Calculated properties

According to optB88-vdW//rev-vdW-DF2, atomic O adsorbed on Ir(211) precovered with 1.6 acac per nm² (1.82 nm² cell, acac: acetylacetonate) (remark: the same calculation in rev-vdW-DF2 missed its lab check on clean surfaces; the layer has a lower arrangement that the search missed; the search may have missed a lower arrangement of the layer; the clean surface's cell may differ in width) has a change in adsorbate binding energy from the clean surface (positive = weakened, negative = strengthened) of 0.05 eV.
According to r²SCAN+rVV10//rev-vdW-DF2, CH3CH(CH3)OH* on Ru(0001) with C5H5 preadsorbed at 1.9 nm⁻² (surface cell area 1.59 nm²) (remark: the same calculation in rev-vdW-DF2 missed its lab check on clean surfaces; the clean surface's cell may differ in width) has a change in adsorbate binding energy from the clean surface (positive = weakened, negative = strengthened) of 0.24 eV.
According to RPBE//rev-vdW-DF2, HCOOH on Rh(111) with 1.9 preadsorbed MeCp ligands per nm² (surface cell area 1.57 nm²) (remark: the same calculation in rev-vdW-DF2 missed its lab check on clean surfaces; an adsorbed state may be short-lived; the clean surface's cell may differ in width) has a change in adsorbate binding energy from the clean surface (positive = weakened, negative = strengthened) of 0.27 eV.
According to optB88-vdW//rev-vdW-DF2, NH2NH adsorbed on Mo(110) precovered with 2.3 acac per nm² (1.75 nm² cell, acac: acetylacetonate) (remark: the same calculation in rev-vdW-DF2 missed its lab check on clean surfaces; the layer has a lower arrangement that the search missed; the clean surface's cell may differ in width) has a change in adsorbate binding energy from the clean surface (positive = weakened, negative = strengthened) of 0.50 eV.